## Mg4P6ON12 (I-43m)
first-order quasi-harmonic phonons in HSE06 (with r2SCAN's k-mesh correction) results
maximum linear thermal expansion coefficient over all directions at 300 K (HSE06): 3.3 ppm/°C
HSE06 maximum axial CTE magnitude at 300 K: 3.3 ppm/°C